Calculated properties

- ordered LiGaTe₁.₅Se₀.₅ [No. 5]: r2SCAN+rVV10 shifted to the HSE06 gap static index of refraction (electronic only) 2.55, high-frequency dielectric constant ε∞ 6.52, index of refraction at 589 nm 2.80, zero-frequency electronic birefringence Δn(0) 0.034, Δn at 589 nm 0.078, absorption threshold for vertical transitions at α = 1 μm⁻¹ 2.79 eV
- KBa2BiO5 [Immm]: r2SCAN shifted to the HSE06 gap static index of refraction (electronic only) 1.95, high-frequency dielectric constant ε∞ 3.81, index of refraction at 589 nm 2.02, zero-frequency electronic birefringence Δn(0) 0.066, Δn at 589 nm 0.078, Abbe no. 17
- Cs₄O₄Sn [No. 14]: r2SCAN+rVV10 shifted to the HSE06 gap static index of refraction (electronic only) 1.79, high-frequency dielectric constant ε∞ 3.20, index of refraction at 589 nm 1.83, zero-frequency electronic birefringence Δn(0) 0.014, Δn at 589 nm 0.016, Abbe no. 30
- LiNbO3-type LiO₃Os: r2SCAN shifted to the HSE06 gap static index of refraction (electronic only) 3.40, high-frequency dielectric constant ε∞ 11.6, index of refraction at 589 nm 5.99, zero-frequency electronic birefringence Δn(0) 0.215, Δn at 589 nm 0.899, absorption threshold for vertical transitions at α = 1 μm⁻¹ 2.00 eV
- Br₂Mg [No. 164]: r2SCAN+rVV10 shifted to the HSE06 gap static index of refraction (electronic only) 1.84, high-frequency dielectric constant ε∞ 3.40, index of refraction at 589 nm 1.88, zero-frequency electronic birefringence Δn(0) 0.025, Δn at 589 nm 0.028, Abbe no. 38
- BLiP₂Rb₂ [No. 12]: r2SCAN+rVV10 shifted to the HSE06 gap static index of refraction (electronic only) 2.25, high-frequency dielectric constant ε∞ 5.08, index of refraction at 589 nm 2.53, zero-frequency electronic birefringence Δn(0) 0.414, Δn at 589 nm 0.680, absorption threshold for vertical transitions at α = 1 μm⁻¹ 2.53 eV
- Eu₂N₈Si₅ [No. 31]: r2SCAN shifted to the HSE06 gap static index of refraction (electronic only) 2.12, high-frequency dielectric constant ε∞ 4.50, index of refraction at 589 nm 2.24, zero-frequency electronic birefringence Δn(0) 0.082, Δn at 589 nm 0.161, absorption threshold for vertical transitions at α = 1 μm⁻¹ 2.55 eV
- Cl₂O₂Pb₄S [No. 12]: r2SCAN+rVV10 shifted to the HSE06 gap static index of refraction (electronic only) 2.47, high-frequency dielectric constant ε∞ 6.12, index of refraction at 589 nm 2.67, zero-frequency electronic birefringence Δn(0) 0.175, Δn at 589 nm 0.258, absorption threshold for vertical transitions at α = 1 μm⁻¹ 2.49 eV
- C11H17ClO2 [P-1]: r2SCAN+rVV10 shifted to the HSE06 gap static index of refraction (electronic only) 1.65, high-frequency dielectric constant ε∞ 2.72, index of refraction at 589 nm 1.67, zero-frequency electronic birefringence Δn(0) 0.121, Δn at 589 nm 0.135, Abbe no. 49
- spinel FeS₄Sc₂: r2SCAN shifted to the HSE06 gap static index of refraction (electronic only) 2.44, high-frequency dielectric constant ε∞ 5.97, index of refraction at 589 nm 2.60, absorption threshold for vertical transitions at α = 1 μm⁻¹ 2.47 eV, calculated absorption onset energy minus bandgap 0.64 eV, absorption threshold for vertical transitions at α = 10 μm⁻¹ 3.31 eV
- CuF₅Pb [No. 15]: r2SCAN shifted to the HSE06 gap static index of refraction (electronic only) 2.44, high-frequency dielectric constant ε∞ 5.96, index of refraction at 589 nm 2.28, zero-frequency electronic birefringence Δn(0) 0.800, Δn at 589 nm 0.355, absorption threshold for vertical transitions at α = 1 μm⁻¹ 1.49 eV
- CeK₂PbS₄ [No. 10]: r2SCAN+rVV10 shifted to the HSE06 gap static index of refraction (electronic only) 2.43, high-frequency dielectric constant ε∞ 5.93, index of refraction at 589 nm 2.88, zero-frequency electronic birefringence Δn(0) 0.362, Δn at 589 nm 0.949, absorption threshold for vertical transitions at α = 1 μm⁻¹ 1.76 eV
- Cs₃S₆ScY₂ [No. 12]: r2SCAN+rVV10 shifted to the HSE06 gap static index of refraction (electronic only) 2.21, high-frequency dielectric constant ε∞ 4.87, index of refraction at 589 nm 2.32, zero-frequency electronic birefringence Δn(0) 0.057, Δn at 589 nm 0.075, Abbe no. 14
- O₈TiV₃ [No. 9]: r2SCAN+U shifted to the HSE06 gap static index of refraction (electronic only) 2.35, high-frequency dielectric constant ε∞ 5.54, index of refraction at 589 nm 2.61, zero-frequency electronic birefringence Δn(0) 0.133, Δn at 589 nm 0.163, absorption threshold for vertical transitions at α = 1 μm⁻¹ 2.31 eV
- Ac₂GaO₆Sc [No. 225]: r2SCAN shifted to the HSE06 gap static index of refraction (electronic only) 2.07, high-frequency dielectric constant ε∞ 4.28, index of refraction at 589 nm 2.10, Abbe no. 44, absorption threshold for vertical transitions at α = 1 μm⁻¹ 6.10 eV, calculated absorption onset energy minus bandgap 0.92 eV
- TaNbO2N2 [C2/m]: r2SCAN shifted to the HSE06 gap static index of refraction (electronic only) 2.58, high-frequency dielectric constant ε∞ 6.63, index of refraction at 589 nm 2.74, zero-frequency electronic birefringence Δn(0) 0.251, Δn at 589 nm 0.326, Abbe no. 12